Calculated properties

extra C atom at an interstitial site near the amorphous Al2O3/amorphous InGaZn4O7 interface, 5.5 Å into the amorphous Al2O3 from interface 2, bonded to 1 Al + 2 O at charge +2; TASK (remark: one site in one model; shallow levels aren't counted); stable charge across the gap of amorphous InGaZn4O7: 2 e